Simulation summary

Compound & Symmetry & Theory & Remark & Result \\
\hline
NiPd$_4$ & I4/mmm & r²SCAN & the magnetic order is undecided & largest atomic magnetic moment 1.11 μ_B; saturation magnetic polarisation J$_s$ 0.36 T; absolute value of the spin polarization at E$_F$ 63 %; ferromagnetic stabilization energy relative to the lowest competing magnetic order 17 meV per magnetic atom \\
CsCrV$_2$O$_7$ & P2/c & r2SCAN+DMFT at 600 K, paramagnetic & - & largest instantaneous local magnetic moment along one axis from DMFT 3.03 μ_B; largest long-lived local moment along one axis in paramagnetic DMFT 2.87 μ_B; PM-phase electronic gap within DMFT 2.11 eV \\
La$_3$SbI$_3$ & I4$_1$32 & r2SCAN+rVV10 & - & theoretical electronic band gap 0.00 eV \\
Sc2Pt5Al & Pbam & r²SCAN & - & volume 15.8 Å³ per atom \\